| Formula | Space group | Case | Theory | Remark | Result |
|---|---|---|---|---|---|
| polar orthorhombic (Pca21) ZrO2 with In on 6.25% of the cation sites and compensating vacancies on 1.56% of the O sites | - | clamped to the polar phase's (001) plane at -2% biaxial strain, in its own lowest orientation, one quasi-random Zr30In2O63 cell | r2SCAN+rVV10 | not checked against measurements | film energy relative to the polar orthorhombic phase (Pca2_1) film -24.7 meV per formula unit |
| Sn segregated to the Σ3 (111)[1-10] symmetric tilt GB in body-centred cubic W | - | substituting for W, 2.87 solute atoms per nm² | PBEsol+SOC + Landauer transport | the same calculation in r2SCAN missed its lab check on pure metals' clean boundaries; may not be converged | Δγ_GB (specific resistance change from the clean GB) 0.29 fΩ m²; Sharvin-corrected specific resistance 1.74 fΩ m²; average reflection probability R 57.9 %; G/A (Landauer) 0.3336 ×10¹⁵ S/m² |
| ordered Mg0.5Zn0.5Se | P-4m2 | Co replacing Mg (Co_Mg), an ordered alloy | r2SCAN+rVV10 with HSE06 band edges | such peaks were too low in GaN; this method missed its lab check on levels | emission maximum assuming radiative electron capture by a center of charge +1 2.43 eV |
| amorphous indium gallium zinc oxide with an atomic ratio of In:Ga:Zn = 1:4:1 | - | O atom (bonded to 3 Ga; 2.29 Å from the defect) at an O vacancy (charge 0; the missing O was bonded to 1 In and 3 Ga; nearest metals Ga at 1.5 Å, Ga at 2.0 Å, Ga at 2.4 Å, In at 2.5 Å and Ga at 3.2 Å) | HSE06 on r2SCAN geometries | such values missed their lab check; a learned potential made the glass | nuclear quadrupole coupling constant C_Q of ¹⁷O 4.59 MHz |
| GaN(10-10) slab with a single H adsorbed on every top-layer N and a single NH2 on every top-layer Ga | - | band of the rock of NH2 bonded to Ga and Hf (one mode per cell) at the reacting site after the step N-H* + HfCl4 → N-HfCl3* + HCl, 1.0 nm² cell | r2SCAN+rVV10 | not checked against measurements; the product may have lower forms | IR intensity per cell with the field normal to the surface 0.0 km/mol |
| restructured form of amorphous Al2O3 with F | - | recoil ejection of AlF from the surface, kick along the outward normal to the group AlF as a whole, which has 3 Al-O bonds to the surface and whose Al lies 1.40 Å below the highest atom, 1.11 nm² cell at 0 K, one trajectory after a recoil of 18.28 eV | r2SCAN molecular dynamics | a learned potential made the glass | height gain of the AlF after 6.18 fs 0.53 Å; height gain of the AlF after 12.52 fs 1.04 Å; height gain of the AlF after 19.33 fs 1.52 Å; height gain of the AlF after 28.59 fs 2.06 Å; height gain of the AlF after 38.4 fs 2.55 Å; height gain of the AlF after 49.38 fs 3.03 Å |
| fluorinated monoclinic HfO2(001), with 7.6 bridging F per nm² | - | O atom (bonded to C) of intact adsorbed CO, coverage 0.95 per nm² | HSE06 ΔSCF on r2SCAN+rVV10 geometries | its lab check passed, but had no case like this; one of several forms of this termination; the surface is metastable, as it has a lower form; less sure, as electrons probably drifted into a level that the hole pulls down | O 1s core ionization energy (relative to the vacuum level of the surface with no adsorbate, calibrated using one experimental peak) 541.81 eV; O 1s binding energy shift relative to the substrate peak 5.33 eV |
| cubic yttrium oxide | - | Zr-Si pair (Zr_Y–Si_Y), charge +1, spin 1/2, on the Y site with 6 O at a mean 2.28 Å and the Y site with 6 O at a mean 2.28 Å, about C1 symmetry, nucleus: O with 3 Y at 2.25 to 2.28 Å and 1 Zr at 2.27 Å, 2.27 Å from the atom with the most spin | PBEsol on HSE06 geometries | this charge is never the stable one | isotropic hyperfine interaction with the oxygen-17 nucleus -12.0 MHz; anisotropic part b of the ¹⁷O hyperfine interaction (A∥ = a_iso + 2b) -3.90 MHz; electric quadrupole interaction constant eQV_zz/h of O-17 -1.16 MHz; atomic spin population (Voronoi partitioning) 0.065 electrons |